## amorphous In-Zn-O with In:Zn = 2:1, In atom (bonded to 6 O; 3.37 Å from the defect) at interstitial H (charge -1; as H on metal; nearest metals In at 1.8 Å, In at 2.0 Å, Zn at 2.9 Å, Zn at 3.1 Å and In at 3.4 Å)
LAK on r²SCAN geometries results
remark: such values missed their lab check, which had only other elements; a learned potential made the glass; usually not the lowest form at this charge
indium-115 quadrupolar coupling C_Q: 93 MHz